Computed values

r²SCAN predicts that Cu2Te2Se (C2/m) (on the lattice of Ag2Te2Se) has a lowest optical phonon at the zone centre (negative if imaginary) of -94.59 cm⁻¹.
PBEsol predicts that ordered Ga0.6Al0.4Sb (Imm2, #44) has a lowest optical phonon at the zone centre (negative if imaginary) of 47.26 cm⁻¹, a mean lattice thermal conductivity at 300 K of 28.62 W/(m K) and a mean lattice thermal conductivity at 300 K with a single isotope of each element of 29.16 W/(m K).
WC gives BaAuSn (P-6m2, #187) a lowest optical phonon at the zone centre (negative if imaginary) of 75.56 cm⁻¹.
HSE03+SOC predicts that FrLaO2 (P63/mmc, #194) has a lowest optical phonon at the zone centre (negative if imaginary) of 29.61 cm⁻¹.
HSE06+D3 predicts that bcc sulfur(VI) fluoride (Im-3m, #229) (at p = 8 GPa) has a lowest optical phonon at the zone centre (negative if imaginary) of -100.5 cm⁻¹.
PBEsol predicts that Mg2RuZn (Imm2, #44) has a lowest optical phonon at the zone centre (negative if imaginary) of 94.88 cm⁻¹, an electron-phonon coupling constant λ of 0.373 and an electrons' mean free path at 300 K of 6.873 nm.
PET-OMat-S+D3(BJ) (machine-learned potential) predicts that GeAsSe (Pnna) has a lowest optical phonon at the zone centre (negative if imaginary) of 28.33 cm⁻¹.
PET-OMat-S (machine-learned potential) gives Ag2RbPS4 (I-42m, #121) a lowest optical phonon at the zone centre (negative if imaginary) of 19.10 cm⁻¹.
HSE06 predicts that Hf2MoPt (P4/mmm, #123) has a lowest optical phonon at the zone centre (negative if imaginary) of 72.84 cm⁻¹.
MACE-MPA-0 (machine-learned potential) predicts that MoMnFeAl (P4mm, #99) (biaxial ε∥ = +3.6%, (100) plane) has a lowest optical phonon at the zone centre (negative if imaginary) of 122.0 cm⁻¹.
r²SCAN predicts that Ta2MoO8 (Cmm2, #35) has a lowest optical phonon at the zone centre (negative if imaginary) of -331.9 cm⁻¹, a mean electronic relative permittivity of 5.434 and a long-wavelength refractive index (mean over directions) of 2.331.
vdW-DF2 predicts that KNaSn2Bi2 (P4mm, #99) has a lowest optical phonon at the zone centre (negative if imaginary) of 25.08 cm⁻¹.